RaThO3 [Pnma] by r2SCAN => V/N 18.9 Å^3/atom
LiLa2Co6 [I41/amd, no. 141] by PBE => V/N 15.4 Å^3/atom
CuAs2Cl [P21/m, no. 11] by r2SCAN => V/N 22.6 Å^3/atom
RbPtP [P63/mmc] by r²SCAN+rVV10 => V/N 25.0 Å^3/atom
LaTc2C2 [I4/mmm, no. 139], spin-restricted by r2SCAN => V/N 15.5 Å^3/atom
Tl2Co2Te2Cl [Cmmm, no. 65] by r²SCAN+rVV10 => V/N 25.0 Å^3/atom
Mg3ZnS3Br2 [P3m1, no. 156], spin-restricted by r²SCAN+rVV10 => V/N 20.9 Å^3/atom
Sr2NiH6 [I4/mmm, no. 139] by r2SCAN => V/N 10.8 Å^3/atom
Ho2MgO4 [Fd-3m, no. 227] by r2SCAN => V/N 14.1 Å^3/atom
LaTh2O4N [Cm, no. 8] by r2SCAN => V/N 17.1 Å^3/atom
ReNF [Pna21, no. 33], spin-restricted by r2SCAN => V/N 11.2 Å^3/atom
Cu2Te [Fm-3m, no. 225] by r2SCAN => V/N 19.1 Å^3/atom